Calculated properties

PrOs (space group Pnma) by r2SCAN (remark: 4f moments left out) -> magnetic moment per atom 0.0 μ_B/atom
Rb2Ba2O3 (space group R-3m) by r2SCAN -> magnetic moment per atom 0.0 μ_B/atom
half-Heusler TiPdSn by r2SCAN -> magnetic moment per atom 0.0 μ_B/atom
wulfenite (PbMoO4) (space group I41/a) by r2SCAN -> magnetic moment per atom 0.0 μ_B/atom
cubic Laves phase ZrCo2 by r2SCAN -> magnetic moment per atom 0.7 μ_B/atom
SrCu2O2 (space group I41/amd) by PBEsol -> magnetic moment per atom 0.0 μ_B/atom
ScRu2 (space group P63/mmc) by r2SCAN -> magnetic moment per atom 0.0 μ_B/atom
ordered HgSe0.875S0.125 (space group F-43m) by r2SCAN+rVV10 -> magnetic moment per atom 0.0 μ_B/atom
BaNb2O3(AsO4)2 (space group R-3m) by r2SCAN -> magnetic moment per atom 0.0 μ_B/atom
Bi2ClF5 (space group P21/m) by r2SCAN+rVV10 -> magnetic moment per atom 0.0 μ_B/atom
calcite-type FeBO3 by r2SCAN+U -> magnetic moment per atom 0.0 μ_B/atom
GeSb4Se4 (space group P-3m1) by optB86b-vdW -> magnetic moment per atom 0.0 μ_B/atom
Tl2CuAsO4 (space group P21) by r2SCAN+U -> magnetic moment per atom 0.0 μ_B/atom
Sc2IrIn8 (space group P4/mmm) by r2SCAN -> magnetic moment per atom 0.0 μ_B/atom
Sc3TiO6 (space group R3) by r2SCAN -> magnetic moment per atom 0.0 μ_B/atom
orthorhombic MgGeN2 (space group Pna21) by r2SCAN -> magnetic moment per atom 0.0 μ_B/atom